Compound	Symmetry	System	Method	Remark	Si-29 contact hyperfine constant [MHz]	A_dip(²⁹Si) (A∥ = A_iso + 2A_dip) [MHz]
4H-SiC	P63mc	vanadium (V, which isn't a vacancy) on Si's site next to a vacancy of C, 4H polytype, charge 0, spin 1/2, on the hexagonal site of C and the hexagonal site of Si, about Cs symmetry, nucleus: Si with 4 C at 1.87 to 1.90 Å, 3.13 Å from the atom with the most spin, mean of 4 alike	HSE06 hybrid DFT	the isotropic part lacks core polarization	-20.7	-0.99
Si	-	sulfur–tellurium complex (S_Si–Te_Si), charge +1, spin 1/2, about Cs symmetry, nucleus: Si with 4 Si at 2.35 to 2.37 Å, 3.75 Å from the atom with the most spin, mean of 2 alike	PBEsol on HSE06 geometries	probably depends on the cell's size; sensitive to the k-mesh; the isotropic part lacks core polarization	-14.6	-0.66